{"compound": "tetragonal TiNbZn₂", "space_group": "P4/mmm", "system": "-2% uniaxial strain along [100]", "method": "HSE12", "density of states within about 0.2 eV of the Fermi level [states/eV per atom]": 0.426, "mean Fermi velocity [10⁵ m/s]": 5.685, "energy relative to the unstrained cell [meV/atom]": 2.649, "uniaxial stress, positive in tension [GPa]": -2.639}
{"compound": "orthorhombic MnCoNi₄", "space_group": "Pmm2", "system": "at 10 GPa", "method": "r2SCAN", "density of states within about 0.2 eV of the Fermi level [states/eV per atom]": 0.832, "spin polarisation near the Fermi level [%]": -64.68, "largest spin moment on one atom [μB]": 3.534}
{"compound": "monoclinic Ba₂MgIn₃", "space_group": "Cm", "system": "at 1.5 GPa", "method": "optB88-vdW", "density of states within about 0.2 eV of the Fermi level [states/eV per atom]": 0.571}
{"compound": "Mn2Ga2S5", "space_group": "P-3m1", "method": "rVV10", "remark": "not the ground state; doubtful", "density of states within about 0.2 eV of the Fermi level [states/eV per atom]": 0.277}
{"compound": "Sc3Pd2Pt", "space_group": "P4/mmm", "method": "r²SCAN+rVV10", "density of states within about 0.2 eV of the Fermi level [states/eV per atom]": 0.553}
{"compound": "Y2Co2Cu", "space_group": "Immm", "system": "on the lattice of Y2Ir2Cu", "method": "PBEsol+SOC", "density of states within about 0.2 eV of the Fermi level [states/eV per atom]": 0.906, "largest spin moment on one atom [μB]": 0.306, "largest orbital moment on one atom, in size [μB]": 0.029}
{"compound": "tetragonal ordered HgS₀.₈Se₀.₂", "space_group": "I4/mmm", "system": "on the lattice of Pb5S4Se", "method": "r2SCAN", "density of states within about 0.2 eV of the Fermi level [states/eV per atom]": 0.668}
{"compound": "Ti6PdCd", "space_group": "Pm-3", "method": "rVV10", "density of states within about 0.2 eV of the Fermi level [states/eV per atom]": 1.441}
{"compound": "orthorhombic Nb₃Ti₂Mo", "space_group": "Amm2", "method": "r2SCAN", "density of states within about 0.2 eV of the Fermi level [states/eV per atom]": 1.517, "Drude plasma energy (mean over directions) [eV]": 5.118, "resistivity times mean free path, ρλ (mean over directions) [10⁻¹⁶ Ω m²]": 6.822}
{"compound": "rhombohedral BaLiCu₂", "space_group": "R3m", "method": "HSE06", "density of states within about 0.2 eV of the Fermi level [states/eV per atom]": 0.501, "mean Fermi velocity [10⁵ m/s]": 4.124, "shear modulus (Hill average) [GPa]": 11.09, "Young's modulus (Hill average) [GPa]": 29.33, "elastic constant C11 [GPa]": 59.33, "elastic constant C12 [GPa]": 23.81}
{"compound": "MgPtPdSn", "space_group": "F-43m", "system": "on the lattice of MgPtPdAl", "method": "SCAN+rVV10", "density of states within about 0.2 eV of the Fermi level [states/eV per atom]": 0.299, "mean Fermi velocity [10⁵ m/s]": 10.67}
{"compound": "hexagonal RhZn₂Ga", "space_group": "P6₃/mmc", "method": "SOGGA", "density of states within about 0.2 eV of the Fermi level [states/eV per atom]": 0.455}
{"compound": "LaCuGa2Al", "space_group": "I-4m2", "system": "on the lattice of LaAgGa2Al", "method": "BEEF-vdW", "density of states within about 0.2 eV of the Fermi level [states/eV per atom]": 0.298}
{"compound": "tetragonal ordered W₀.₃₇₅Mo₀.₆₂₅", "space_group": "P4̄m2", "method": "HSE06", "remark": "doubtful: the average over energy may be far from the value at the Fermi level itself, and can even change the other way", "density of states within about 0.2 eV of the Fermi level [states/eV per atom]": 0.348}
{"compound": "CsCl-type IrAl", "system": "+2.25% biaxial strain in the (110) plane", "method": "M06-SX", "density of states within about 0.2 eV of the Fermi level [states/eV per atom]": 0.135, "energy relative to the unstrained cell [meV/atom]": 15.33, "mean in-plane stress, positive in tension [GPa]": 6.897}
{"compound": "tetragonal V₅RuGa₂", "space_group": "P4̄m2", "method": "optB86b-vdW", "density of states within about 0.2 eV of the Fermi level [states/eV per atom]": 1.103}
{"compound": "TiAuZn2", "space_group": "F-43m", "method": "HSE06", "density of states within about 0.2 eV of the Fermi level [states/eV per atom]": 0.386, "mean Fermi velocity [10⁵ m/s]": 5.309}
{"compound": "tetragonal Mg₃Ga", "space_group": "I4/mmm", "method": "PBEsol", "density of states within about 0.2 eV of the Fermi level [states/eV per atom]": 0.408, "mean Fermi velocity [10⁵ m/s]": 10.13}
{"compound": "tetragonal ZrNi₂Si₂", "space_group": "I4/mmm", "system": "-2.25% biaxial strain in the (110) plane", "method": "HSE06", "density of states within about 0.2 eV of the Fermi level [states/eV per atom]": 0.350, "energy relative to the unstrained cell [meV/atom]": 13.79, "mean in-plane stress, positive in tension [GPa]": -7.484}
{"compound": "rhombohedral NiS (nickel sulphide)", "space_group": "R3̄m", "method": "rVV10", "density of states within about 0.2 eV of the Fermi level [states/eV per atom]": 0.808, "mean Fermi velocity [10⁵ m/s]": 3.642}
{"compound": "tetragonal CaMgSn", "space_group": "P4/nmm", "method": "PBEsol", "density of states within about 0.2 eV of the Fermi level [states/eV per atom]": 0.198, "shear modulus (Hill average) [GPa]": 27.03, "Young's modulus (Hill average) [GPa]": 66.90, "elastic constant C11 [GPa]": 79.90, "elastic constant C12 [GPa]": 21.49, "elastic constant C13 [GPa]": 25.34}
{"compound": "monoclinic PdNb₂Se₆", "space_group": "C2/m", "method": "HSE06", "density of states within about 0.2 eV of the Fermi level [states/eV per atom]": 0.128}
{"compound": "rock-salt columbium carbide", "method": "LDA (VWN)", "density of states within about 0.2 eV of the Fermi level [states/eV per atom]": 0.370, "mean Fermi velocity [10⁵ m/s]": 8.001}
{"compound": "tetragonal LaRu₂Ga₂C", "space_group": "P4/mmm", "method": "PBEsol", "density of states within about 0.2 eV of the Fermi level [states/eV per atom]": 0.551, "shear modulus (Hill average) [GPa]": 102.0, "Young's modulus (Hill average) [GPa]": 254.0, "elastic constant C11 [GPa]": 352.1, "elastic constant C12 [GPa]": 130.1, "elastic constant C13 [GPa]": 82.16}
{"compound": "tetragonal TaRh", "space_group": "P4/nmm", "method": "PBEsol", "density of states within about 0.2 eV of the Fermi level [states/eV per atom]": 0.871, "mean Fermi velocity [10⁵ m/s]": 3.866}
{"compound": "tetragonal Rb₂CuF₅", "space_group": "P4/mmm", "method": "PBEsol+D3(BJ)", "remark": "not the ground state", "density of states within about 0.2 eV of the Fermi level [states/eV per atom]": 0.393, "spin polarisation near the Fermi level [%]": 79.60, "largest spin moment on one atom [μB]": 0.570}
{"compound": "cubic YScZnIn", "space_group": "F4̄3m", "system": "on the lattice of YScAgIn", "method": "PBEsol", "density of states within about 0.2 eV of the Fermi level [states/eV per atom]": 0.791, "mean Fermi velocity [10⁵ m/s]": 2.829, "Drude plasma energy (mean over directions) [eV]": 3.062, "resistivity times mean free path, ρλ (mean over directions) [10⁻¹⁶ Ω m²]": 18.61}
{"compound": "monoclinic Hf₂Ti₂CN", "space_group": "Pm", "method": "r2SCAN", "density of states within about 0.2 eV of the Fermi level [states/eV per atom]": 0.491, "Drude plasma energy (mean over directions) [eV]": 3.880, "resistivity times mean free path, ρλ (mean over directions) [10⁻¹⁶ Ω m²]": 13.69}
{"compound": "trigonal Ba₂Rh", "space_group": "P3̄m1", "method": "PBEsol", "density of states within about 0.2 eV of the Fermi level [states/eV per atom]": 0.671, "mean Fermi velocity [10⁵ m/s]": 4.502, "shear modulus (Hill average) [GPa]": 4.99, "Young's modulus (Hill average) [GPa]": 13.15, "elastic constant C11 [GPa]": 31.34, "elastic constant C12 [GPa]": 11.72}
{"compound": "φ-AgIn2", "space_group": "I4/mcm", "method": "r²SCAN+rVV10", "density of states within about 0.2 eV of the Fermi level [states/eV per atom]": 0.376}
{"compound": "V2ZrS5Te", "space_group": "P3m1", "method": "r²SCAN+rVV10", "density of states within about 0.2 eV of the Fermi level [states/eV per atom]": 0.204, "spin polarisation near the Fermi level [%]": 46.83, "largest spin moment on one atom [μB]": 1.199}
{"compound": "hcp aluminium", "method": "LDA (VWN)", "density of states within about 0.2 eV of the Fermi level [states/eV per atom]": 0.407, "mean Fermi velocity [10⁵ m/s]": 15.16}